Simulation summary

Crystal; Space group; System; Theory; Remark; Result
rhombohedral MgBeZn2S4; #160; -; PBEsol+D3; -; "calculated widest gap near the Fermi level 2.862 eV; calculated gap between filled and empty levels 2.862 eV"
tetragonal YInN2; #123; titanium incorporated on the indium sublattice (Ti_{In}), 1 in 8; PET-MAD-S 1.6 (machine-learned potential); -; substitution energy -3.77 eV
rhombohedral YSc5In2N8; #160; carbon incorporated on the nitrogen sublattice (C_{N}) (site 7 of 8), 1 in 24; DFT-PBE; doubtful; "net spin moment of the cell 0.341 μB; largest spin moment on one atom 0.059 μB"
wurtzite AlAs; -; neutral arsenic interstitial (As_{i}), 36-atom cell, Al-rich; PET-OMat-S (machine-learned potential); -; defect formation energy 3.84 eV
trigonal Sn2Pb3Si3; #156; -; DFT-PBE; -; "lattice constant a 4.415 Å; lattice constant c 15.21 Å; density 6.099 g/cm³; mean distance to the nearest neighbour 2.688 Å; shortest distance between two atoms 2.605 Å"
monoclinic ordered In0.25Al0.375Ga0.375As; #5; -; DFT-r2SCAN; -; volume 24.2 Å³/atom
monoclinic BiSb3Te6; #8; neutral antimony-site vacancy (V_{Sb}) (site 3 of 3), 30-atom cell; PBE+D3(BJ); -; density of states within about 0.4 eV of the Fermi level 0.252 states/eV per atom
monoclinic SnGe5; #12; -; DFT-PBEsol; -; "lattice constant a 13.66 Å; lattice constant b 4.117 Å; lattice constant c 11.67 Å; β of the conventional cell 115.2 °"